{"compound": "Ir2NiW", "space_group": "Cmcm", "method": "r2SCAN", "highest magnetic moment on any atom [μB]": 0.44, "magnetization [T]": 0.16, "magnitude of the spin polarization at the Fermi level [%]": 26, "energy by which FM order is favored over the best competing order [meV per magnetic atom]": 11}
{"compound": "zircon-type O4PuSi", "method": "r2SCAN", "highest magnetic moment on any atom [μB]": 3.56}
{"compound": "CI2Lu2", "space_group": "P-4m2", "method": "HSE06", "theoretical energy gap [eV]": 0.00}
{"compound": "ordered Cs0.2K0.8Cl", "space_group": "Pmmn", "method": "r2SCAN+rVV10", "E_f [eV atom⁻¹]": -2.28}
{"compound": "Br4KMo", "space_group": "Cmcm", "method": "r2SCAN+rVV10", "V/N [Å^3/atom]": 31.5}
{"compound": "Li2MnSn3O8", "space_group": "P21/c", "method": "r2SCAN+U", "theoretical energy gap [eV]": 1.06}
{"compound": "Sc2Pt3Ge2", "space_group": "Pbam", "method": "r2SCAN", "net magnetic moment μ [μ_B/atom]": 0.00}
{"compound": "Al2Na2O9Ti3", "space_group": "P-3m1", "method": "r2SCAN", "E_f [eV atom⁻¹]": -2.98}